Compound & Space group & System & Functional & Result \\
\hline
Ca2Bi2Se5 & P-3m1 & Li(Ca) center, in the growth environment that most promotes this defect & r²SCAN+rVV10 with HSE06 band edges & formation energy at the VBM for charge state 0 0.50 eV; formation energy at the VBM for charge state -1 0.51 eV \\
AlZrSbO6 & P4_2nm & (111) surface, outermost layer AlO2, subsurface O and Zr, from the bulk band edges & hybrid DFT (HSE06) & VBM depth below vacuum 8.32 eV \\